{"compound": "Hf₃S₄Te₂", "space_group": "P3m1, no. 156", "system": "substitutional zirconium on the hafnium site (Zr_Hf) (site 2 of 3), 1 of 12 replaced", "method": "LDA", "D(E) averaged from about 0.4 eV below to about 0.4 eV above E_F [states/eV per atom]": 0.239}
{"compound": "Mn3Co3Ni4", "space_group": "P4mm", "system": "Au substituting for Ni (site 4 of 4), 25% Au", "method": "rev-vdW-DF2+SOC", "D(E) averaged from about 0.4 eV below to about 0.4 eV above E_F [states/eV per atom]": 1.128, "cell spin magnetic moment [μ_B]": 17.45, "highest spin moment of any atom [μ_B]": 3.333, "maximum magnitude of the site-projected orbital moment [μ_B]": 0.090}
{"compound": "LaRh₂PtB", "space_group": "P4/mmm, no. 123", "system": "neutral interstitial nitrogen (Nᵢ), supercell size: 30 atoms", "method": "SG4", "D(E) averaged from about 0.4 eV below to about 0.4 eV above E_F [states/eV per atom]": 0.303}
{"compound": "Fe₆Co₃PtNi₂", "space_group": "P4/mmm, no. 123", "system": "substitutional zinc on the iron site (Zn_Fe) (site 2 of 3), 16.7% Zn doping", "method": "r²SCAN", "D(E) averaged from about 0.4 eV below to about 0.4 eV above E_F [states/eV per atom]": 0.714, "near-E_F spin polarization [%]": -63.73, "cell spin magnetic moment [μ_B]": 21.81, "highest spin moment of any atom [μ_B]": 3.141}
{"compound": "Ta₄NbVN₆", "space_group": "P6̄, no. 174", "system": "neutral vanadium-on-tantalum antisite defect (site 3 of 3), supercell size: 36 atoms", "method": "r2SCAN+SOC", "D(E) averaged from about 0.4 eV below to about 0.4 eV above E_F [states/eV per atom]": 0.180}
{"compound": "A15 Ti₃Au", "system": "substitutional arsenic on the gold site (As_Au), 1 of 8 replaced", "method": "PBEsol", "D(E) averaged from about 0.4 eV below to about 0.4 eV above E_F [states/eV per atom]": 1.020}
{"compound": "Pt₂Sn₃", "space_group": "P6₃/mmc, no. 194", "system": "substitutional silver on the platinum site (Ag_Pt), 25% Ag doping", "method": "r2SCAN-L", "D(E) averaged from about 0.4 eV below to about 0.4 eV above E_F [states/eV per atom]": 0.351}
{"compound": "Sc₆RuP₂", "space_group": "P31m, no. 157", "system": "neutral ruthenium-on-phosphorus antisite defect (Ru_P), supercell size: 27 atoms", "method": "HSE06", "D(E) averaged from about 0.4 eV below to about 0.4 eV above E_F [states/eV per atom]": 0.648}
{"compound": "θ-CuGa₂", "system": "substitutional zinc on the copper site (Zn_Cu), 1 of 8 replaced", "method": "PBEsol", "D(E) averaged from about 0.4 eV below to about 0.4 eV above E_F [states/eV per atom]": 0.266}
{"compound": "Sr₄Ga₃Ge", "space_group": "Pmm2, no. 25", "system": "neutral interstitial oxygen (Oᵢ), supercell size: 32 atoms", "method": "HSE06", "D(E) averaged from about 0.4 eV below to about 0.4 eV above E_F [states/eV per atom]": 0.441}
{"compound": "TaCoGe", "space_group": "Pnma", "method": "LAK", "D(E) averaged from about 0.4 eV below to about 0.4 eV above E_F [states/eV per atom]": 0.423}
{"compound": "Ba6Pt2PdAu", "space_group": "R3", "system": "Ni substituting for Pt (site 1 of 2), 1 in 6", "method": "WC", "D(E) averaged from about 0.4 eV below to about 0.4 eV above E_F [states/eV per atom]": 0.569}
{"compound": "Co₁₃Ni₃", "space_group": "Amm2, no. 38", "method": "EV93", "D(E) averaged from about 0.4 eV below to about 0.4 eV above E_F [states/eV per atom]": 0.908, "near-E_F spin polarization [%]": -68.63, "highest spin moment of any atom [μ_B]": 1.703}
{"compound": "V₂Ni₉Ge", "space_group": "P4/mmm, no. 123", "system": "neutral nickel-site vacancy (v_Ni) (site 2 of 4), supercell size: 48 atoms", "method": "r²SCAN", "D(E) averaged from about 0.4 eV below to about 0.4 eV above E_F [states/eV per atom]": 0.837, "near-E_F spin polarization [%]": 39.90, "cell spin magnetic moment [μ_B]": 6.428, "highest spin moment of any atom [μ_B]": 0.813}
{"compound": "MgHfBi", "space_group": "I4/mmm, no. 139", "system": "substitutional cadmium on the magnesium site (Cd_Mg), 25% Cd doping", "method": "HSE06", "D(E) averaged from about 0.4 eV below to about 0.4 eV above E_F [states/eV per atom]": 0.357}
{"compound": "tetragonal Pt₃Al", "space_group": "P4/mbm, no. 127", "system": "substitutional tantalum on the platinum site (Ta_Pt) (site 3 of 3), 1 of 24 replaced", "method": "r2SCAN-L", "D(E) averaged from about 0.4 eV below to about 0.4 eV above E_F [states/eV per atom]": 0.425}
{"compound": "LaAu₃In₄", "space_group": "P4/mmm, no. 123", "method": "HSE12", "D(E) averaged from about 0.4 eV below to about 0.4 eV above E_F [states/eV per atom]": 0.342}
{"compound": "Ni3Si", "space_group": "Pm-3m", "system": "As substituting for Ni, 1 in 24", "method": "r2SCAN+rVV10", "D(E) averaged from about 0.4 eV below to about 0.4 eV above E_F [states/eV per atom]": 0.563}
{"compound": "HfRu₂Ge", "space_group": "Fm3̄m, no. 225", "system": "substitutional antimony on the germanium site (Sb_Ge), 1 of 8 replaced", "method": "PBEsol", "D(E) averaged from about 0.4 eV below to about 0.4 eV above E_F [states/eV per atom]": 0.452}
{"compound": "CrTi₃C₂N₂", "space_group": "P4mm, no. 99", "system": "neutral carbon-site vacancy (V_C) (next to 1 Cr and 5 Ti), supercell size: 32 atoms", "method": "r²SCAN", "D(E) averaged from about 0.4 eV below to about 0.4 eV above E_F [states/eV per atom]": 0.274, "near-E_F spin polarization [%]": -13.42, "cell spin magnetic moment [μ_B]": 0.132, "highest spin moment of any atom [μ_B]": 2.441}
{"compound": "W₃RhB₃", "space_group": "Cmcm, no. 63", "method": "HSE06", "D(E) averaged from about 0.4 eV below to about 0.4 eV above E_F [states/eV per atom]": 0.314}
{"compound": "NaTi₇Al₄N₄", "space_group": "P3̄m1, no. 164", "system": "middle pair", "method": "r²SCAN", "D(E) averaged from about 0.4 eV below to about 0.4 eV above E_F [states/eV per atom]": 0.414, "energy change ΔE on forming the pair from isolated defects [eV]": 0.426}
{"compound": "ScAg₃Zn₂", "space_group": "P6₃/mmc, no. 194", "method": "r²SCAN", "D(E) averaged from about 0.4 eV below to about 0.4 eV above E_F [states/eV per atom]": 0.475}
{"compound": "SnGe3", "space_group": "R-3m", "system": "Al substituting for Ge (site 3 of 3), 16.7% Al", "method": "HSE06", "D(E) averaged from about 0.4 eV below to about 0.4 eV above E_F [states/eV per atom]": 0.174}
{"compound": "MgInAl", "space_group": "I4mm, no. 107", "method": "rev-vdW-DF2", "D(E) averaged from about 0.4 eV below to about 0.4 eV above E_F [states/eV per atom]": 0.450}
{"compound": "Zr₃Zn₃N", "space_group": "Fd3̄m, no. 227", "method": "r2SCAN+SOC", "D(E) averaged from about 0.4 eV below to about 0.4 eV above E_F [states/eV per atom]": 0.604}
{"compound": "D019 Ti₃In", "space_group": "P6₃/mmc, no. 194", "system": "substitutional aluminum on the indium site (Al_In), 1 of 6 replaced", "method": "HSE06", "remark": "doubtful: the average over energy may be far from the value at the Fermi level itself, and can even change the other way", "D(E) averaged from about 0.4 eV below to about 0.4 eV above E_F [states/eV per atom]": 0.649}
{"compound": "GeSi₃C₃Sn", "space_group": "P3m1, no. 156", "method": "r²SCAN", "D(E) averaged from about 0.4 eV below to about 0.4 eV above E_F [states/eV per atom]": 0.114}
{"compound": "Ti₃Mn₂", "space_group": "P4/mmm, no. 123", "system": "substitutional rhenium on the manganese site (Re_Mn) (site 1 of 2), 1 of 16 replaced", "method": "BEEF-vdW", "D(E) averaged from about 0.4 eV below to about 0.4 eV above E_F [states/eV per atom]": 1.249, "near-E_F spin polarization [%]": -20.08, "cell spin magnetic moment [μ_B]": 5.713, "highest spin moment of any atom [μ_B]": 1.006}
{"compound": "Ca2Pt3ZnSi4", "space_group": "C222", "method": "vdW-DF-C09", "D(E) averaged from about 0.4 eV below to about 0.4 eV above E_F [states/eV per atom]": 0.387}
{"compound": "Ba₂SrMg", "space_group": "P4mm, no. 99", "system": "neutral barium-site vacancy (V_Ba) (12-fold site), supercell size: 32 atoms", "method": "r²SCAN", "D(E) averaged from about 0.4 eV below to about 0.4 eV above E_F [states/eV per atom]": 1.281}
{"compound": "Ca₂RuSi₂", "space_group": "C2/m, no. 12", "system": "substitutional gallium on the silicon site (Ga_Si) (3-fold site), 1 of 12 replaced", "method": "r²SCAN", "D(E) averaged from about 0.4 eV below to about 0.4 eV above E_F [states/eV per atom]": 0.499}